Simulation summary

With r2SCAN+rVV10, we obtain for an unsupported (111) nanosheet comprising 5 cationic layers of orthorhombic Pca21-ZrO2 (polar axis [001], H2O-covered surfaces (2 H2O/46 Å² each)) (remark: not checked against measurements; it may have no barrier to the lower form; only metastable) a spacing between cation layers 1 and 2 (counted from the polarization's positive face) of 3.026 Å, a spacing between cation layers 2 and 3 (counted from the polarization's positive face) of 2.994 Å, a spacing between cation layers 3 and 4 (counted from the polarization's positive face) of 2.991 Å and a spacing between cation layers 4 and 5 (counted from the polarization's positive face) of 2.990 Å.